Crystal  Symmetry  Case  Method  Remark  Formation energy (EF = Eg/2) [eV]
Ru2HfSi (ruthenium hafnium silicide)  Fm-3m, #225  vacancy on the hafnium sublattice (V_Hf), in the growth that favours it most  r2SCAN with HSE06 band edges  further charges may be stable  0.23
ordered Cd0.25Zn0.75O  Pmn2_1, #31  nickel-on-zinc substitution (Ni_Zn), site 2a at 0 0.82 0.5, in the growth that favours it most  r2SCAN with HSE06 band edges  further charges may be stable  0.24